Computed values

Crystal & Space group & Functional & Theoretical band gap [eV] \\
\hline
BaAgCrSe3 & P21/m & HSE06 & 1.19 \\